{"formula": "gas-phase reaction e + Mo(CO)2(PH3) → Mo(CO)(PH3)⁻ + CO (dissociative attachment, rearranged anion)", "xc": "ωB97M-V//ωB97X-D3(BJ)", "remark": "not checked against measurements", "thermochemical threshold Eth(0 K) [eV]": 0.09}
{"formula": "gas-phase negative ion formation via e⁻ + ScO(OH) → Sc(OH)⁻ + O", "xc": "PBE0-D3(BJ)//ωB97X-D3(BJ)", "remark": "not checked against measurements", "thermochemical threshold Eth(0 K) [eV]": 6.03}
{"formula": "gas-phase electron-impact dissociative ionization BrF2 + e⁻ → F⁺ + BrF + 2e⁻", "xc": "CCSD(T)//ωB97X-D3(BJ)", "remark": "not checked against measurements", "thermochemical threshold Eth(0 K) [eV]": 18.48}
{"formula": "gas-phase dissociative ionization e⁻ + Ru(acac)(CO)2 → Ru(acac)(CO) + CO⁺ + 2 e⁻", "case": "acac: acetylacetonato", "xc": "ωB97M-V//ωB97X-D3(BJ)", "remark": "not checked against measurements", "thermochemical threshold Eth(0 K) [eV]": 16.33}